Computed values

Compound, Method, Remark, ΔVth [V], Added stack thickness Δt [Å], Energy per cation relative to the crystalline oxide [eV]
amorphous SiO2–HfO2 dielectric stack incorporating a layer of Tc–Y–O with cation fractions of 50% Tc and 50% Y, DFT (r2SCAN), a learned potential made the glass, -0.427, 4.27, -0.181
amorphous SiO2–HfO2 dielectric stack incorporating a layer of Mg–Y–O with cation fractions of 50% Mg and 50% Y, DFT (r2SCAN), a learned potential made the glass, -0.422, 2.02, 0.022
amorphous SiO2–HfO2 dielectric stack incorporating a layer of Ga–Ho–O with cation fractions of 50% Ga and 50% Ho, DFT (r2SCAN), a learned potential made the glass, -0.071, 2.27, 0.093
amorphous SiO2/HfO2 with an oxide layer of 75% Sc and 25% Dy, DFT (r2SCAN), a learned potential made the glass, -0.182, 2.27, 0.172
amorphous SiO2–HfO2 dielectric stack incorporating a layer of Mg–In–O with cation fractions of 75% Mg and 25% In, DFT (r2SCAN), a learned potential made the glass, -0.371, 1.69, 0.147
amorphous SiO2–HfO2 dielectric stack incorporating a layer of Ga–Ta–O with cation fractions of 50% Ga and 50% Ta, DFT (r2SCAN), a learned potential made the glass, 0.022, 2.69, 0.229
amorphous SiO2–HfO2 dielectric stack incorporating a layer of Dy–Mg–O with cation fractions of 75% Dy and 25% Mg, DFT (r2SCAN), a learned potential made the glass, -0.361, 2.31, 0.000
amorphous SiO2/HfO2 with an oxide layer of 75% Ga and 25% Sc, DFT (r2SCAN), a learned potential made the glass, 0.043, 2.08, 0.265
amorphous SiO2–HfO2 dielectric stack incorporating a layer of Ac–Tm–O with cation fractions of 50% Ac and 50% Tm, DFT (r2SCAN), a learned potential made the glass, -0.462, 2.91, -0.278
amorphous SiO2–HfO2 dielectric stack incorporating an interlayer of thulium oxide, DFT (r2SCAN), a learned potential made the glass, -0.266, 2.54, 0.171
amorphous SiO2/HfO2 with an oxide layer of 50% Dy and 50% Pb, DFT (r2SCAN), a learned potential made the glass, -0.654, 2.80, -0.234
amorphous SiO2–HfO2 dielectric stack incorporating a layer of Be–Sr–O with cation fractions of 50% Be and 50% Sr, DFT (r2SCAN), a learned potential made the glass, -0.723, 1.78, -0.483
amorphous SiO2/HfO2 with an oxide layer of Na, DFT (r2SCAN), a learned potential made the glass, -1.59, 1.55, -1.29
amorphous SiO2–HfO2 dielectric stack incorporating a layer of Ho–Sc–O with cation fractions of 75% Ho and 25% Sc, DFT (r2SCAN), a learned potential made the glass, -0.312, 2.36, 0.040
amorphous SiO2–HfO2 dielectric stack incorporating a layer of Pm–Ga–O with cation fractions of 75% Pm and 25% Ga, DFT (r2SCAN), a learned potential made the glass, -0.537, 2.50, -0.219
amorphous SiO2–HfO2 dielectric stack incorporating a layer of Mo–Ac–O with cation fractions of 75% Mo and 25% Ac, DFT (r2SCAN), a learned potential made the glass, -0.342, 4.20, -0.526
amorphous SiO2–HfO2 dielectric stack incorporating a layer of Mo–Ge–O with cation fractions of 75% Mo and 25% Ge, DFT (r2SCAN), a learned potential made the glass, -0.179, 4.10, -0.004
amorphous SiO2/HfO2 with an oxide layer of 75% Al and 25% Ta, DFT (r2SCAN), a learned potential made the glass, 0.077, 2.30, 0.328
amorphous SiO2/HfO2 with an oxide layer of 75% La and 25% Gd, DFT (r2SCAN), a learned potential made the glass, -0.575, 2.85, -0.485
amorphous SiO2–HfO2 dielectric stack incorporating a layer of Al–Tm–O with cation fractions of 50% Al and 50% Tm, DFT (r2SCAN), a learned potential made the glass, -0.088, 2.24, 0.296
amorphous SiO2/HfO2 with an oxide layer of 75% Sn and 25% Dy, DFT (r2SCAN), a learned potential made the glass, -0.060, 2.73, 0.493
amorphous SiO2–HfO2 dielectric stack incorporating a layer of Dy–Gd–O with cation fractions of 75% Dy and 25% Gd, DFT (r2SCAN), a learned potential made the glass, -0.451, 2.54, -0.101
amorphous SiO2/HfO2 with an oxide layer of 75% Al and 25% Eu, DFT (r2SCAN), a learned potential made the glass, 0.061, 2.11, 0.254
amorphous SiO2–HfO2 dielectric stack incorporating a layer of Sc–Mo–O with cation fractions of 75% Sc and 25% Mo, DFT (r2SCAN), a learned potential made the glass, -0.052, 2.68, 0.107
amorphous SiO2–HfO2 dielectric stack incorporating a layer of Eu–Gd–O with cation fractions of 50% Eu and 50% Gd, DFT (r2SCAN), a learned potential made the glass, -0.495, 2.65, -0.188
amorphous SiO2/HfO2 with an oxide layer of 75% Nd and 25% W, DFT (r2SCAN), a learned potential made the glass, -0.335, 3.12, -0.352
amorphous SiO2–HfO2 dielectric stack incorporating a layer of Ti–U–O with cation fractions of 75% Ti and 25% U, DFT (r2SCAN), a learned potential made the glass, -0.180, 2.88, 0.248
amorphous SiO2–HfO2 dielectric stack incorporating a layer of Ti–Ce–O with cation fractions of 75% Ti and 25% Ce, DFT (r2SCAN), a learned potential made the glass, -0.278, 2.57, 0.247
amorphous SiO2–HfO2 dielectric stack incorporating a layer of Na–Be–O with cation fractions of 75% Na and 25% Be, DFT (r2SCAN), a learned potential made the glass, -1.35, 1.42, -0.942
amorphous SiO2–HfO2 dielectric stack incorporating a layer of Al–B–O with cation fractions of 50% Al and 50% B, DFT (r2SCAN), a learned potential made the glass, 0.003, 2.06, 0.246
amorphous SiO2–HfO2 dielectric stack incorporating a layer of Ba–Sr–O with cation fractions of 75% Ba and 25% Sr, DFT (r2SCAN), a learned potential made the glass, -1.37, 2.96, -1.36
amorphous SiO2–HfO2 dielectric stack incorporating a layer of Sr–Ti–O with cation fractions of 50% Sr and 50% Ti, DFT (r2SCAN), a learned potential made the glass, -0.597, 2.48, -0.657